r2SCAN+rVV10 gives GaTe (R-3m) a net magnetic moment μ of 0.00 μB per atom.

r²SCAN predicts that the (130) orthorhombic CuHf3InPt3Sn2 surface (Imm2, #44) has a surface formation energy of 1.90 J/m^2.

r²SCAN gives Li4CaMo3O12 (I-42d) a net magnetic moment μ of 0.00 μB per atom.

r²SCAN gives monoclinic BaBe4F16Sr3 (Pm, #6) a density of 4.10 g/cm^3, an energy above the lowest-energy combination of other phases of 13 meV per atom and an E_coh per atom of 5.45 eV/atom.

r²SCAN predicts that orthorhombic O6Tl2W (Pbcn, #60) has a density of 9.46 g/cm^3, an energy above the lowest-energy combination of other phases of 13 meV per atom and an E_coh per atom of 4.69 eV/atom.

r²SCAN predicts that orthorhombic Ga6La4O15 (Ima2, #46) has a net magnetic moment μ of 0.00 μB per atom.

HSE predicts that orthorhombic AgPo3RbTh (Cmcm, #63) has a calculated minimum direct band gap of 1.58 eV and a calculated band gap including spin-orbit coupling of 0.86 eV.

r2SCAN+rVV10 predicts that cubic Hg2InSr (Fm-3m, #225) has a formation energy of -0.48 eV/atom.

r2SCAN+rVV10 predicts that orthorhombic Bi2OSr3 (Cmcm, #63) has a formation energy of -1.66 eV/atom.

r²SCAN predicts that tetragonal Li4MgS5Zn2 (P-4m2, #115) has an incompressibility of 58 GPa.

r2SCAN+rVV10 gives the (0001) surface of Y5Zr4N8F2 (R-3m) a surface formation energy of 0.26 J/m^2.

r2SCAN+rVV10 predicts that LiCuGaAlS4 (I-4) has a density of 3.26 g/cm^3, an energy above the lowest-energy combination of other phases of 13 meV per atom and an E_coh per atom of 4.18 eV/atom.

r²SCAN predicts that the (001) tetragonal Ni2Si2Sm surface (I4/mmm, #139) (no spin) has a surface formation energy of 1.78 J/m^2.

r²SCAN gives orthorhombic PbSnO3 (lead metastannate) (Imma, #74) a formation energy of -1.57 eV/atom.

r²SCAN predicts that tetragonal BiPaPd6 (P4/mmm, #123) has a net magnetic moment μ of 0.00 μB per atom.

r2SCAN, from the Fermi surface predicts that tetragonal LaRu2Si2 (I4/mmm, #139) has an average plasma frequency of 4.20 eV.